Computed values

With GGA-PBE, we obtain for a sheet of Sb8Se6Te5S (remark: doubtful: it includes the strain energy of another functional's geometry) an energy of mixing from Sb4Se3Te3 and Sb4Se3S3 as such sheets of 4.045 meV/atom.